Calculations on the band of the umbrella of CH3 bonded to O (3 modes per cell) at the reacting site before the step O-Hf(OMe)3* + H2O → O-Hf(OH)(OMe)2* + MeOH (earlier: Hf(OMe)4 monomer binds at O-H and loses OMe as MeOH) on α-cristobalite SiO2(101) slab bearing 4.9 single silanols (≡Si-OH) per square nanometer of surface (cell covering 1.6 square nanometres) with r²SCAN+rVV10 (remark: not checked against measurements) yield an infrared intensity (per cell, field normal to the surface) of 0.5 km/mol. With rev-vdW-DF2, we obtain for the band of the Ru-O stretch of O bonded to four Ru (one mode per cell) at the reacting site after the step RuCp2 → Ru(C5H5)* + C5H5* on Ru(0001) covered by a quarter monolayer of hcp-hollow O in a (2×2) structure (cell covering 1.0 square nanometres) (remark: not checked against measurements; another conformer than in r2SCAN+rVV10; the product may have lower forms) an infrared intensity (per cell, field normal to the surface) of 0.0 km/mol.